DFT results

Within hybrid DFT (HSE06), the (100) surface of Ag3SbO4 (space group P4122) (ending in Ag over Ag and Sb, from the bulk band edges) is found to have a conduction band minimum below the vacuum level of 5.28 eV. Within DFT (r2SCAN), the (110) surface plane of Cu2HgSiTeS3 (space group Cm) (top layer half a plane of Hg, then S, from the bulk band edges) is found to have a conduction band minimum below the vacuum level of 4.52 eV.